crystal	system	method	F-Si bond distance at the defect in the 64-site cell with one k-point [Å]
elemental silicon	(F_i + Zn_Si) complex, Cs geometry, charge q = 0	PBEsol at r2SCAN's lattice	1.666